Simulation summary

- bilayer with PdS2 on top of SnS2: r²SCAN+rVV10 with HSE06 band edges conduction band offset ΔEc (positive if lower in SnS2) 0.888 eV
- Te(10-10) grown on PtGeSe(010): r²SCAN+rVV10 with HSE06 band edges valence band offset ΔEv (positive if lower in PtGeSe) 0.371 eV, conduction band offset ΔEc (positive if lower in PtGeSe) -0.115 eV
- CaMg2Sb2(0001)/trigonal SiO2(01-11), coincidence cell 2: r²SCAN+rVV10 closest atomic contact across the interface 1.85 angstrom
- La2O2S(0001) grown on AlAs(111)B, coincidence cell 2: r²SCAN+rVV10 with HSE06 band edges valence band offset ΔEv (positive if lower in AlAs) -1.20 eV, conduction band offset ΔEc (positive if lower in AlAs) 0.905 eV
- Ge(111)/V3Si interface: r2SCAN meta-GGA energy per unit interface area 0.968 J/m²
- Pt(001)/LiF(001) (rock salt type): r²SCAN+rVV10 (remark: this method failed a lab check: a work of adhesion's change between two substrates) W_sep 0.470 J/m², W_adh (upper limit 2 × metal surface energy) 0.470 J/m², wetting angle 144 °
- bilayer with MoSSe on top of PtSeS: r²SCAN+rVV10 with HSE06 band edges conduction band offset ΔEc (positive if lower in PtSeS) 0.862 eV
- I41/amd Zr9S2(001) on I-42d AgInTe2(001): r²SCAN+rVV10 (remark: this method failed a lab check: work of separation) W_sep 2.96 J/m²
- CaB2O4(001)/BaSnO3(110): r²SCAN+rVV10 W_sep 0.941 J/m², closest atomic contact across the interface 1.46 angstrom, interface dipole potential step ΔV 0.0650 eV
- TaO2(100)/SnSe(100) [Pnma]: r²SCAN+rVV10 (remark: this method failed a lab check: work of separation) W_sep 0.208 J/m²
- TiN(001)/Ta2C(01−12) (anti-CdI2 type): r²SCAN+rVV10 W_sep 2.27 J/m², W_adh (upper limit 2 × metal surface energy) 2.27 J/m², wetting angle 74.0 °, interfacial spacing d 2.15 angstrom
- NiSb2(010)/ScAlN2(100) [wurtzite (11-20)]: r²SCAN+rVV10 (remark: this method failed a lab check: work of separation) W_sep 1.02 J/m²